* orthorhombic CdBrCl (#33), H interstitial (H_i): the study of a defect in DD-RSH-CAM (on r²SCAN+rVV10's structures) DD-RSH-CAM donor ionization energy 0.33 eV, DD-RSH-CAM acceptor ionisation energy of the defect, measured from the valence band edge 4.15 eV, DD-RSH-CAM energy separation between the deepest defect level and the nearer of the VBM and CBM 0.33 eV
* trigonal AlLi3Se3 (#156), As on the Se site (As_Se): the study of a defect in DD-RSH-CAM (on r²SCAN's structures) DD-RSH-CAM donor ionization energy 2.07 eV, DD-RSH-CAM acceptor ionisation energy of the defect, measured from the valence band edge 0.79 eV, DD-RSH-CAM energy separation between the deepest defect level and the nearer of the VBM and CBM 0.79 eV